[PBEsol] Al2Ge2O7 (11-1) (P1) (remark: may be polar): E_surf = 1.18 J m⁻²
[r2SCAN] LaNiSb (110) (F-43m), spin-unpolarized: E_surf = 0.98 J m⁻²
[r2SCAN] AlSiAsTe (F-43m), (100) surface: E_surf = 0.24 J m⁻²
[r2SCAN] Mg3MoN4 (100) (C2): E_surf = 1.05 J m⁻²